Computed values

Crystal; Symmetry; Case; Method; Remark; Electron work function [eV]
BaRh2In; R-3m; (10-10) surface, 6.7 Å film; DFT-r2SCAN; -; 3.2
Rh5Ti(100) surface; Cmmm; 3.8 Å thick layer; DFT (LDA); -; 4.7
MoSi2-type PdTi2(101) surface; I4/mmm; 11.8 Å thick layer; AM05; -; 2.7
InIr(100) surface; C2/m; 17.4 Å thick layer; MS-PBEl; doubtful: the cells may differ in a second way, such as a distortion that only some of them made, so their differences needn't come from the stated change; 4.4